Simulation summary

Calculations on ZnO (P63mc) (wurtzite structure, in compression along [2-1-10], other stresses relaxed) with r2SCAN yield a length of the most stretched Zn–O bond at 10% compressive strain of 1.962 Å and a length of the most stretched Zn–O bond at 12% compressive strain of 1.961 Å.